Simulation summary

Q: What does HSE06 give for germanium at an interstitial site (Ge_i) in 3C-carborundum (lowest-energy state along the hop path) (remark: a rival form or path lies close; not checked against measurements)?
A: The relaxation volume (charge 0) is 23.7 Å³.

Task: estimate the r2SCAN+rVV10 result for an unsupported (10-10) nanosheet of 6 cation layers taken from the wurtzite polymorph of AlN (P6_3mc) (without adsorbed species) (remark: not checked against measurements).
Answer: surface energy (mean of both faces) 2.64 J/m2, energy relative to the bulk wurtzite (P63mc) phase 423.8 meV per cation and magnitude of the difference between its faces' vacuum levels 0.00 eV

Task: estimate the B2GP-PLYP-D3(BJ)//ωB97X-D3(BJ) result for gaseous Nb(OMe)2 (name: dimethoxoniobium) (remark: not checked against measurements).
Answer: vertical ionization energy 6.73 eV and adiabatic ionization energy 6.66 eV

Q: What does transition-state theory on ωB97M-V//r2SCAN+rVV10 give for the reaction O-H* + Ru(acac)2(CO)2 → O-Ru(acac)(CO)2* + Hacac (Ru(acac)2(CO)2 = bis(acetylacetonato)dicarbonylruthenium) on non-crystalline SiO2 with 4.1 surface OH groups per square nanometer (1.45 nm² surface unit cell, gas-phase pressure of 10 Pa) (remark: r2SCAN+rVV10 missed its lab check on sticking probabilities; an approximate top, which may be no true saddle; crowded by its periodic images; one patch of a glass that a learned potential made; the product can fall back, so it assumes a further step that takes 1 s; the saddle may be that of another motion; the slab has a lower form)?
A: The log10 of the net rate per site in s⁻¹, ignoring competing reactions (150 °C) is -6.2, the log10 of the net rate per site in s⁻¹, ignoring competing reactions (250 °C) is -7.8, the log10 of the net rate per site in s⁻¹, ignoring competing reactions (350 °C) is -6.4 and the log10 of the net rate per site in s⁻¹, ignoring competing reactions (450 °C) is -5.3.

Q: What does r2SCAN+rVV10 give for the reaction H(g) → H(surface) on initially bare Ni(100), after adsorbing 16.7 H per nm² (0.96 nm² cell) (remark: this method missed its lab check)?
A: The mean reaction energy (from zero up to this coverage) is -2.94 eV.

Task: estimate the PBEsol ΔSCF on r2SCAN+rVV10 geometries result for a Ru atom (bonded to 4 O, and to Ru of the surface) of intact adsorbed RuO4 on clean Ru(0001) surface (coverage = 0.99/nm2) (remark: not checked against measurements; partly dissociated, with a bond stretched by over 18%; at best metastable, as a reacted form is lower; less sure for a transition metal in a compound).
Answer: core-level Ru 3d5/2 binding-energy shift (relative to Ru bonded to 4 O in gaseous RuO4, after adding the adsorbate-free surface's work function) -8.50 eV

Q: What does r2SCAN+rVV10 give for a full inhibitor layer of acetic acid (bound by AcOH → C2H3O2* + ½ H2) on bare Cu(111) (1.48 nm² cell, 6.7 molecules per nm²)?
A: The diameter of the widest opening once the most weakly held molecule is removed is 2.1 Å, the fraction of the surface covered by the molecules' van der Waals spheres is 0.97, the diameter of the widest opening is 0.6 Å and the mean height of the molecules' top atoms above the surface is 4.5 Å.

Q: What does r2SCAN+rVV10 give for MoO2Cl2 adsorbed on a full inhibitor layer of benzaldehyde (bound by benzaldehyde → C7H5O* + ½ H2; 2.0 per nm²), less one molecule per cell, on clean Mo(110) surface (surface cell area 1.54 nm²) (remark: not checked against measurements)?
A: The molecular adsorption energy (negative if bound) is -4.97 eV.

Task: estimate the HSE06 ΔSCF on r2SCAN+rVV10 geometries result for a surface O atom (bonded to 2 Al, and to Ga of the adsorbate; accepting an H bond from O; level with the adsorbate-free surface's top heavy atom) beside the adsorbed product of the step O-H* + GaMe3 → O-GaMe2* + CH4 on hydroxylated α-Al2O3(0001) (15.3 bridging OH/nm²) (coverage = 0.73/nm2) (remark: its lab check passed, but had no case like this; the product may have lower forms).
Answer: core-level O 1s binding energy (from the vacuum level of the adsorbate-free surface, calibrated to one measured line) 533.87 eV and core-level O 1s binding-energy shift (relative to the substrate's own line) -0.29 eV

Task: estimate the HSE06 on r2SCAN geometries result for an O atom (bonded to 2 In and 1 Ga; to 3 In and 1 Zn without the defect; 2.13 Å from the defect) at an O vacancy (charge +2; the missing O was bonded to 3 In and 1 Ga; nearest metals In at 1.7 Å, Ga at 2.5 Å, In at 2.5 Å, In at 2.6 Å and Zn at 3.0 Å) in a-InGaZnO4 (low density, 5.53 g/cc) (remark: such values missed their lab check; a learned potential made the glass; includes a lasting rearrangement of the glass).
Answer: quadrupole coupling C_Q of ¹⁷O 2.20 MHz

Task: estimate the r²SCAN result for Ge on Zr's site in ZrO2 (P42/nmc) (remark: this charge state isn't settled).
Answer: distance from the Ge atom to its nearest neighbour, O (charge +4) 1.82 Å, displacement of the Ge atom from the lattice site (charge +4) 0.05 Å, distance from the Ge atom to its nearest neighbour, O (charge +2) 1.81 Å and displacement of the Ge atom from the lattice site (charge +2) 0.05 Å

Task: estimate the HSE06-D3//r2SCAN+rVV10 result for GaEt3 adsorbed on hydroxylated monoclinic HfO2(-111), with 2.3 terminal OH and 2.3 bridging OH per nm² (molecular adsorption, coverage 0.76 nm⁻²) (remark: not checked against measurements).
Answer: adsorption energy (negative if bound) -1.71 eV

Task: estimate the transition-state theory on HSE06-D3(BJ)//r2SCAN+rVV10 result for the reaction N-[C6H12BO2]* + MoO2Cl2 → N-MoOCl2(O[C6H12BO2])* at a full inhibitor layer of pinacolborane (bound by HBpin + H* → BC6H12O2* + H2; 1.7 per nm²) on amorphous Si3N4 with surface densities of 4.3 NH2 and 4.3 NH per nm² (1.16 nm² surface unit cell, gas-phase pressure of 10 Pa) (remark: not checked against measurements; its edge-sharing tetrahedra may be unusually reactive; one patch of a glass that a learned potential made; the slab has a lower form; with estimated vibrations).
Answer: log10 of the rate constant of the reaction from the adsorbed state in s⁻¹ (400 °C) 0.2

Task: estimate the scalar-relativistic r2SCAN result for an isolated neutral N–Br atom pair (state: lowest found, ratio: interaction energy / unscreened nuclear repulsion energy) (remark: not checked against measurements).
Answer: screening function (1.5 Å apart) -0.000495 and screening function (1.6 Å apart) -0.000966

Q: What does HSE06 (partly with r2SCAN force constants) + T-matrix and Boltzmann transport give for a hydrogen dopant on a nitrogen site (H_N) in BN (boron nitride) (F-43m, No. 216) (charge state -2, off-site H (interstitial–vacancy-like), free-carrier scattering neglected, defect concentration 1×10²⁰ cm⁻³) (remark: the same calculation in r2SCAN missed its lab check on dopants that give free carriers; from a small supercell, whose images affect the defect strongly)?
A: The mean phonon-defect scattering rate from the mass change alone (3 THz) is 0.022 ns⁻¹, the mean phonon-defect scattering rate from the mass change alone (4 THz) is 0.068 ns⁻¹, the mean phonon-defect scattering rate from the mass change alone (6 THz) is 0.33 ns⁻¹, the mean phonon-defect scattering rate from the mass change alone (8 THz) is 1.0 ns⁻¹, the mean phonon-defect scattering rate from the mass change alone (12 THz) is 4.4 ns⁻¹ and the mean phonon-defect scattering rate from the mass change alone (16 THz) is 16 ns⁻¹.

Q: What does PBE0-D3(BJ)//ωB97X-D3(BJ) give for the gas-phase dissociative electron attachment e⁻ + TaO(OMe)2 → TaO(OMe)⁻ + OCH3 (remark: not checked against measurements)?
A: The thermochemical threshold energy at 0 K is 3.89 eV.

Q: What does HSE06 on r2SCAN+rVV10 geometries give for a two-quintuple-layer α-In2Se3 slab with stacking sequence AcBbA-BcCaB and both tetrahedral sides adjoining the van der Waals gap (at 8 GPa vertical pressure, sites listed from the bottom up, capitals for anions) (remark: not checked against measurements; a layer's own planes slip at some shifts, so it may keep its form only by symmetry; the stacking is a saddle in r2SCAN+rVV10 once the layers' own planes may shear)?
A: The theoretical band gap is 1.33 eV.

Q: What does HISS give for a Ge vacancy near the interface of SiO2 on relaxed Si0.75Ge0.25(001) (in the Si0.75Ge0.25, 7.9 Å away from interface 1, site bonded to 1 germanium and 3 silicon atoms) (remark: one site in one model; one charge is only metastable; the same calculation in HSE06 missed its lab check)?
A: The transition level above valence band of Si0.75Ge0.25 (+2/+1) is -0.22 eV.

Task: estimate the vdW-DF2 result for O3 adsorbed on a bare NiAl(110) slab (coverage 1.08 per nm², reacted: split into 3 × O (on Al and Ni), 2 O-O bonds opened) (remark: the same calculation in r2SCAN+rVV10 missed its lab check; other products may be lower).
Answer: reactive adsorption energy from the gas (negative if exothermic) -12.01 eV

Task: estimate the LC-ωPBE-D3(BJ)/SMD//B3LYP-D4 result for Si–Si bond cleavage in the SiGeSn cluster model Si(SiH3)(SnH3)(OH)-SiH3 by OH⁻ in aqueous solution (1 M etchant, 3 more waters treated explicitly, associative channel) (remark: this method missed its lab check; the change with temperature is unreliable).
Answer: log10 of the Eyring rate per bond in s⁻¹ (80 °C, 1 mol/L of etchant) 4.9

Task: estimate the LAK on r2SCAN geometries result for the threading mixed (a+c) dislocation in InN (P63mc) (Burgers vector 1/3⟨11-23⟩, line along [0001], glide plane (1-100), lowest core structure found, dipole array with cores 19 Å apart) (remark: the same calculation in HSE06 missed its lab check; the cell has little or no gap, so it may not be converged; bands overlap or are partly filled).
Answer: highest filled level above the bulk valence band (over both cores, with a bulk gap of 0.23 eV) 0.32 eV and lowest empty level above the bulk valence band (over both cores, with a bulk gap of 0.23 eV) 0.30 eV

Q: What does optB88-vdW//rev-vdW-DF2 give for surface decomposition of SiIOH* to SiOH* + I* on the Si termination of tetragonal-phase WSi2(112) (remark: not checked against measurements)?
A: The reaction energy (each species adsorbed separately) is -0.11 eV.

Task: estimate the r2SCAN+rVV10 result for the reaction HfCp(NMe2)3 → C11H22HfN3* + H* (by C-H scission; HfCp(NMe2)3 = (cyclopentadienyl)tris(dimethylamido)hafnium) at a full inhibitor layer of trimethoxy(phenyl)silane (bound by SiPh(OMe)3 → SiC9H13O3* + ½ H2; 1.3 per nm²), less one molecule per cell, on clean W(110) surface (surface cell area 1.48 nm²) (remark: not checked against measurements; an unconfirmed saddle).
Answer: transition-state energy (relative to the separated reactants) -1.44 eV, activation barrier (from the adsorbed state) 0.36 eV and shift of the transition-state energy by the inhibitor (inhibited less uninhibited surface, each at its best site) 1.77 eV

Q: What does B2GP-PLYP-D3(BJ)//ωB97X-D3(BJ) give for the gas-phase dissociative ionization e⁻ + CoCp(CO) → CoCp + CO⁺ + 2 e⁻ (remark: not checked against measurements)?
A: The thermochemical threshold energy at 0 K is 16.12 eV.

Q: What does ωB97M-V//ωB97X-D3(BJ) give for the gas-phase dissociation IrCp(CO)(py)⁻ → IrCp(py)⁻ (rearranged) + CO (py: pyridine) (remark: not checked against measurements)?
A: The dissociation energy at 0 K is 1.56 eV.

Q: What does ωB97M(2)//PBE0-D3(BJ) give for the gas-phase reaction W(PF3)4 → W(PF3)3 + PF3 (remark: this method missed its lab check)?
A: The bond dissociation enthalpy at 298 K is 176.6 kJ/mol.

Task: estimate the transition-state theory on CCSD(T)//PBE0-D3(BJ) with Lindemann falloff result for the gas-phase reaction Hdmap → CH3CHCHN(CH3)CH3 + H2O (Hdmap: 1-dimethylamino-2-propanol) (remark: the same calculation in ωB97M-V missed its lab check on main-group rates).
Answer: log10 of the rate constant in s⁻¹ (300 °C, in 100 Pa of N2) -12.3

Task: estimate the CCSD(T)//ωB97X-D3(BJ) result for the gas-phase dissociative ionization e⁻ + TeCl(NEtMe) → TeCl + NEtMe⁺ (rearranged) + 2 e⁻ (remark: not checked against measurements).
Answer: thermochemical threshold energy at 0 K 7.24 eV

Q: What does PBE0-D3(BJ) on r2SCAN+rVV10 geometries give for the reaction Al-O + NH3 → Al-NH2 + H-O of one molecule with one Al-O bond in amorphous HfAl2O5 network (one bond chosen as representative, 1.85 Å long, coordination 5 O at the attacked Al and 3 Al at the leaving O, angles to the bond at that O 100° and 131°) (remark: barely checked against measurements; a learned potential made the glass; other bonds change too; probably about 0.2 eV too low, to judge by coupled cluster on molecules; the search is unsure in glasses with a metal)?
A: The transition-state energy (relative to the free gas and the empty glass) is 2.43 eV.

Task: estimate the PBEsol on HSE06 geometries result for a complex of a substitutional tin atom and carbon at an interstitial site (Sn_Si–C_i) in diamond cubic elemental silicon (Fd-3m, No. 227) (charge -1, spin 1/2, about Cs symmetry, nucleus: Si with 1 C at 1.79 Å and 3 Si at 2.32 to 2.41 Å, 3.1 Å from the atom with the most spin) (remark: probably depends on the cell's size; the isotropic part lacks core polarization).
Answer: isotropic ²⁹Si hyperfine coupling a -50.1 MHz and axial ²⁹Si hyperfine coupling b (A∥ = a + 2b) -0.44 MHz

Task: estimate the B2GP-PLYP-D3(BJ)//ωB97X-D3(BJ) result for the gas-phase dissociative electron attachment e⁻ + AlEtCl2 → AlEtCl + Cl⁻ (remark: not checked against measurements).
Answer: thermochemical threshold energy at 0 K 1.53 eV

Task: estimate the RPBE//PBE0-D3(BJ) result for the gas-phase reaction CH3CH(CH3)OH → CH3CHCH2 + H2O (remark: the same calculation in ωB97M-V missed its lab check on main-group barriers).
Answer: activation enthalpy at 298 K (one step) 228.2 kJ/mol